Simulation summary

Compound; Space group; System; Theory; Remark; Result
bixbyite indium oxide; -; (O_i–O_i) defect complex, charge -2, C1 symmetry, local vibrational mode: the 4th highest of 5, mostly of atoms other than the defect's O and O; r2SCAN meta-GGA; -; "mode kinetic energy fraction on O at 2.54 Å from the defect's O 0.27; fractional contribution to the mode kinetic energy from the greater contributor of 2 oxygen atoms 2.55 Å from the defect's oxygen 0.27; fractional contribution to the mode kinetic energy from the lesser contributor of 2 oxygen atoms 2.55 Å from the defect's oxygen 0.15; kinetic energy fraction of the mode localized on an O atom near the defect 0.05; mode localization (kinetic energy fraction) on the defect's O atom closest to In 0.03"
3C-silicon carbide; -; (C_Si–B_Si) defect complex, 3C polytype, charge 0, Cs symmetry, local vibrational mode: the 4th highest of 6, mostly of atoms other than the defect's C and B, in a phonon gap; r2SCAN meta-GGA; -; "kinetic-energy fraction of the mode carried by the higher-contributing of 2 C atoms 1.68 Å from the defect's C 0.31; E_kin(atom)/E_kin(mode) for C at 1.68 Å from the defect C (smaller ratio of 2 such atoms) 0.13; proportion of the vibrational mode's kinetic energy localised on one carbon atom 1.69 Å from the defect's carbon 0.08; proportion of the vibrational mode's kinetic energy localised on the carbon of the defect 0.05; squared amplitude of the normalized mass-weighted eigenvector on a C atom 1.65 Å from the defect B, largest of 3 such values 0.04; fraction of the mode's kinetic energy on a C atom 1.65 Å from the defect's B atom (2nd largest fraction among 3 such atoms) 0.04"
AlAs (aluminum arsenide); -; (H_i–V_As) defect complex, charge +2, C3v symmetry, local vibrational mode: the 2nd highest of 3, a bend or wag of H across its bond to Al, 2-fold degenerate; r2SCAN meta-GGA; -; "proportion of the vibrational mode's kinetic energy localised on the hydrogen of the defect 0.88; fractional contribution to the kinetic energy of the mode from one aluminum atom located 1.66 Å from the defect hydrogen 0.07"
GaN (gallium nitride); -; (Sc_Ga–Li_Ga) defect complex, charge -2, Cs symmetry, local vibrational mode: the 5th highest of 9, mostly of atoms other than the defect's Li, in a phonon gap; r2SCAN meta-GGA; -; "fractional contribution to the kinetic energy of the mode from one nitrogen atom located 2.03 Å from the defect lithium 0.42; fractional contribution to the kinetic energy of the mode from one nitrogen atom located 2.05 Å from the defect lithium 0.10; proportion of the vibrational mode's kinetic energy localised on the lithium of the defect 0.09; fractional contribution to the mode's kinetic energy from the larger contributor of 2 nitrogen atoms 2.01 Å from the defect's lithium 0.07; fractional contribution to the mode's kinetic energy from the smaller contributor of 2 nitrogen atoms 2.01 Å from the defect's lithium 0.06; kinetic energy fraction of the mode localized on a Sc atom near the defect 0.05"
ZnTe; F-43m; Al on Zn's site next to N on Te's site, charge 0, C3v symmetry, local vibrational mode: the highest of 4 found about its light atoms, shared by the defect's Al and N; r2SCAN meta-GGA; further local modes may be missing; "proportion of the vibrational mode's kinetic energy localised on the nitrogen of the defect 0.75; proportion of the vibrational mode's kinetic energy localised on the aluminum of the defect 0.24; angle between ⟨111⟩ and the displacement of the defect N atom 0 degrees"
hexagonal La2O3; P-3m1; Si on La's site next to interstitial H, charge 0, Cs symmetry, local vibrational mode: the highest of 7; r2SCAN meta-GGA; -; "proportion of the vibrational mode's kinetic energy localised on the hydrogen of the defect 0.97; angle of the mode eigenvector to the crystallographic c axis at the defect's hydrogen atom 90 degrees"
MgO (magnesium oxide); -; (B_Mg–B_Mg) defect complex, charge -1, C2v symmetry, local vibrational mode: the 5th highest of 5, mostly of atoms other than the defect's B and B; r2SCAN meta-GGA; may lie within the host's longitudinal optical band; "modal KE fraction (nearby O, higher value of 2) 0.12; fraction of the mode's kinetic energy on a nearby O atom (smaller contribution of 2 such atoms) 0.11; fractional contribution to the mode's kinetic energy from the larger contributor of 2 oxygen atoms 1.51 Å from the defect's boron 0.10; fractional contribution to the mode's kinetic energy from the smaller contributor of 2 oxygen atoms 1.51 Å from the defect's boron 0.09; modal KE fraction (nearby Mg, higher value of 2) 0.07; fraction of the mode's kinetic energy on a nearby Mg atom (smaller contribution of 2 such atoms) 0.07"
InP (indium phosphide); -; (O_P–Be_In) defect complex, charge +2, Cs symmetry, local vibrational mode: the 8th highest of 8 found about its light atoms, in a phonon gap; r2SCAN meta-GGA; -; "fractional contribution to the mode kinetic energy from a P neighbour 1.60 Å away from the O of the defect 0.23; proportion of the vibrational mode's kinetic energy localised on the oxygen of the defect 0.19; proportion of the vibrational mode's kinetic energy localised on the beryllium of the defect 0.10; modal KE fraction (nearby In, higher value of 2) 0.08; fraction of the mode's kinetic energy on a nearby In atom (smaller contribution of 2 such atoms) 0.07; mode KE fraction on one P at 2.16 Å from defect Be (higher of 2 values) 0.07"
tungstenite (tungsten disulfide); P6_3/mmc, No. 194; (V_S–N_S) defect complex, 2H polytype, at the measured lattice, charge -1, C1 symmetry, local vibrational mode: the 4th highest of 4, mostly of atoms other than the defect's N, in a phonon gap; r2SCAN meta-GGA; -; "fractional contribution to the mode kinetic energy from a W neighbour 2.02 Å away from the N of the defect 0.34; fractional contribution to the mode kinetic energy from a W neighbour 1.99 Å away from the N of the defect 0.28; fractional contribution to the mode kinetic energy from a W neighbour 2.05 Å away from the N of the defect 0.22"
monoclinic zirconia; -; (O_i–Cl_O) defect complex, charge +1, at a 3-fold site of O, C1 symmetry, local vibrational mode: the only one, mainly a stretch of O-O; r2SCAN meta-GGA; -; "mode kinetic energy fraction on O at 1.48 Å from the defect's O 0.50; proportion of the vibrational mode's kinetic energy localised on the oxygen of the defect 0.49"
cubic yttrium oxide; -; (H_i–Si_Y) defect complex, charge +2, C1 symmetry, local vibrational mode: the 7th highest of 7; r2SCAN meta-GGA; -; "fraction of the mode's kinetic energy on an O atom 1.69 Å from the defect's Si (largest fraction among 3 such atoms) 0.34; fraction of the mode's kinetic energy on an O atom 1.69 Å from the defect's Si (2nd largest fraction among 3 such atoms) 0.33; fractional contribution to the kinetic energy of the mode from one oxygen atom located 1.68 Å from the defect silicon 0.14; proportion of the vibrational mode's kinetic energy localised on the silicon of the defect 0.11; fraction of the mode's kinetic energy on an O atom 1.69 Å from the defect's Si (3rd largest fraction among 3 such atoms) 0.06"
tetragonal strontium titanate; I4/mcm, No. 140; (H_i–V_Sr) defect complex, charge -1, Cs symmetry, local vibrational mode: the 2nd highest of 2, a bend or wag of H across its bond to O; r2SCAN meta-GGA; the perfect host has unstable modes in r2SCAN; "proportion of the vibrational mode's kinetic energy localised on the hydrogen of the defect 0.78; fractional contribution to the kinetic energy of the mode from one oxygen atom located 0.97 Å from the defect hydrogen 0.08; angle of the mode eigenvector to the crystallographic c axis at the defect's hydrogen atom 90 degrees"
Ge (germanium); -; (F_i–N_Ge) defect complex, at the measured lattice, charge 0, C1 but nearly Cs symmetry, local vibrational mode: the 3rd highest of 4; r2SCAN meta-GGA; the structure may be metastable in r2SCAN; "proportion of the vibrational mode's kinetic energy localised on the nitrogen of the defect 0.85; proportion of the vibrational mode's kinetic energy localised on the fluorine of the defect 0.06; fractional contribution to the mode kinetic energy from a Ge neighbour 1.96 Å away from the N of the defect 0.04; angle between ⟨111⟩ and the displacement of the defect N atom 21 degrees"
2H-tungsten diselenide; -; (P_Se–O_Se) defect complex, 2H polytype, at the measured lattice, charge 0, C1 symmetry, local vibrational mode: the highest of 7; r2SCAN meta-GGA; -; "proportion of the vibrational mode's kinetic energy localised on the oxygen of the defect 0.94; angle of the mode eigenvector to the crystallographic c axis at the defect's oxygen atom 7 degrees"
CaF2; Fm-3m; O on F's site next to interstitial F, charge -1, C3v symmetry, local vibrational mode: the 3rd highest of 3, mostly of atoms other than the defect's O and F; r2SCAN meta-GGA; may lie within the host's longitudinal optical band; mode kinetic energy fraction on F at 2.67 Å from the defect's F 0.03
Si2N2O; Cmc21; B on Si's site next to N on O's site, charge +2, C1 symmetry, local vibrational mode: the highest of 2, shared by the defect's B and N; r2SCAN meta-GGA; the ground state's spin is unsure; "proportion of the vibrational mode's kinetic energy localised on the boron of the defect 0.52; fractional contribution to the kinetic energy of the mode from one nitrogen atom located 1.38 Å from the defect boron 0.24; proportion of the vibrational mode's kinetic energy localised on the nitrogen of the defect 0.12; mode kinetic energy fraction on N at 1.28 Å from the defect's N 0.07; fractional contribution to the kinetic energy of the mode from one nitrogen atom located 1.46 Å from the defect boron 0.02"